First-principles data

Calculations on MgFeTeO6 (space group P312) with r2SCAN+U yield a lattice vibrational free energy at 50 K of 74 meV atom⁻¹, a lattice vibrational free energy at 100 K of 73 meV atom⁻¹, a lattice vibrational free energy at 200 K of 66 meV atom⁻¹, a lattice vibrational free energy at 298 K of 53 meV atom⁻¹, a lattice vibrational free energy at 600 K of -23 meV atom⁻¹ and a lattice vibrational free energy at 1000 K of -178 meV atom⁻¹. With r2SCAN+U, we obtain for CuCoPdO₄ (space group Imma, orthorhombic) a lattice vibrational free energy at 50 K of 72 meV atom⁻¹, a lattice vibrational free energy at 100 K of 71 meV atom⁻¹, a lattice vibrational free energy at 200 K of 64 meV atom⁻¹, a lattice vibrational free energy at 298 K of 50 meV atom⁻¹, a lattice vibrational free energy at 600 K of -27 meV atom⁻¹ and a lattice vibrational free energy at 1000 K of -184 meV atom⁻¹. Calculations on MgHgS₂ (space group I4̄2d, tetragonal) with r2SCAN yield a lattice vibrational free energy at 50 K of 35 meV atom⁻¹, a lattice vibrational free energy at 100 K of 30 meV atom⁻¹, a lattice vibrational free energy at 200 K of 9 meV atom⁻¹, a lattice vibrational free energy at 298 K of -22 meV atom⁻¹, a lattice vibrational free energy at 600 K of -159 meV atom⁻¹ and a lattice vibrational free energy at 1000 K of -399 meV atom⁻¹. Calculations on Sr2NiRhO6 (space group I4/m) with r2SCAN+U yield a lattice vibrational free energy at 50 K of 57 meV atom⁻¹, a lattice vibrational free energy at 100 K of 55 meV atom⁻¹, a lattice vibrational free energy at 200 K of 44 meV atom⁻¹, a lattice vibrational free energy at 298 K of 24 meV atom⁻¹, a lattice vibrational free energy at 600 K of -73 meV atom⁻¹ and a lattice vibrational free energy at 1000 K of -259 meV atom⁻¹.